DFT results

HISS run on baddeleyite-type HfO2, complex of a Sn atom occupying a Hf lattice site and a C atom occupying an O lattice site (SnHf–CO), on the O site with 4 Hf neighbours at a mean 2.20 Å, net spin 2 μB at charge 0 and 1 μB at charge -1, in a metastable form at charge 0 (remark: one charge is never the lowest (negative U); the host also self-traps holes; such values missed their lab check) finished: emission width at 0 K (hole capture at charge -1) = 0.51 eV